DFT results

With r²SCAN+rVV10, we obtain for the band of the Si-O stretch of OH bonded to Si (mixed with the rock of CH3 bonded to C; motion of the slab's own bonds; the higher in wavenumber of 2 such; 2 modes per cell) at the reacting site after the step O-SiMe3* + ZnEt2 → O-ZnEt* + SiMe3Et (earlier: SiMe3(NMe2) binds at O-H and loses NMe2 as HNMe2) on α-cristobalite SiO2(101) slab bearing 4.9 single silanols (≡Si-OH) per square nanometer of surface (1.6 nm² supercell) (remark: not checked against measurements; the product may have lower forms) an absolute IR intensity A per cell (E-field perpendicular to the surface) of 40 km/mol.